DFT results

Within PW91, a (001) slab of FeSi-type PtAl (thickness t = 9.7 Å) (remark: doubtful: it includes the strain energy of another functional's geometry) is found to have a γ$_{surf}$ of 1.35 J m⁻².